DFT results

1. hcp Ru (10-12)[1-210] symmetric tilt grain boundary containing Cr, solute coverage of one atom per 0.69 nm²: PBEsol (remark: the same calculation in r2SCAN missed its lab check) segregation energy at the preferred site with respect to the substitutional position in bulk Ru (negative = exothermic) -0.51 eV